DFT results

Ir(001) bonded to ZrO₂(100) (polar orthorhombic hafnia structure)
functional: r2SCAN+rVV10
remark: this method failed a lab check: a work of adhesion's change between two substrates
work of separation: 2.02 J/m²
work of adhesion (at most twice the metal's surface energy): 2.02 J/m²
contact angle: 116 degrees

wurtzite-derived CdGeN₂
functional: DFT-r2SCAN
density: 6.74 g/cm³
energy above competing phases: -7 meV/atom
cohesive energy: 3.74 eV/atom